First-principles data

| Formula | Space group | Functional | Mean atomic volume [Å3/atom] |
|---|---|---|---|
| monoclinic Cs4AsI | P2_1/m, monoclinic | DFT (r2SCAN) | 52 |